Calculated properties

We ran rev-vdW-DF2 on the band of the Ge-H stretch of GeH bonded to two Si (one mode per cell) at the reacting site after the step H* + H* → H2(g) (with both atoms from the first of two neighbouring top atoms that aren't dimerised (SiH-H and GeH-H); each site atom also has an outer H) on hydrogen-terminated Si(001) 2×1 surface (simulation cell of 2.4 nm²) (remark: the product may have lower forms) and found that its harmonic normal-mode frequency is 1973 1/cm.